Crystal; Space group; System; Functional; Remark; Result
PdPt2Fe3Mn2; Pmm2, orthorhombic; -; DFT (r2SCAN); "not the ground state; doubtful: it relaxed to a cell whose proportions differ from the given one's by over 8%"; "density of states within about 0.2 eV of the Fermi level 0.446 states/eV per atom; spin polarisation near the Fermi level -42.80 %; largest spin moment on one atom 4.040 μB"
La3Sb2Te; P-3m1, trigonal; -; hybrid DFT (HSE06); -; "density of states within about 0.2 eV of the Fermi level 0.304 states/eV per atom; shear modulus (Hill average) 32.54 GPa; Young's modulus (Hill average) 81.90 GPa; elastic constant C11 98.77 GPa; elastic constant C12 29.34 GPa; elastic constant C13 42.64 GPa"
CuO; Cmce, orthorhombic; uniaxial [100] strain of +0.5%; DFT-LDA; -; density of states within about 0.2 eV of the Fermi level 0.743 states/eV per atom
Rh2Ta; Cmmm, orthorhombic; -; DFT (r2SCAN); -; density of states within about 0.2 eV of the Fermi level 0.453 states/eV per atom
SrIr2Si2; I4/mmm; +1.5% uniaxial strain along [100]; HSEsol; -; density of states within about 0.2 eV of the Fermi level 0.204 states/eV per atom
ZnS; Pm-3m, cubic; -; rSCAN; -; "density of states within about 0.2 eV of the Fermi level 0.556 states/eV per atom; mean Fermi velocity 5.581 10⁵ m/s"
Cr3C2; Cmcm; -; HISS; -; density of states within about 0.2 eV of the Fermi level 0.347 states/eV per atom
In4AuPd2; C2/m, monoclinic; -; vdW-DF3-opt2; -; density of states within about 0.2 eV of the Fermi level 0.407 states/eV per atom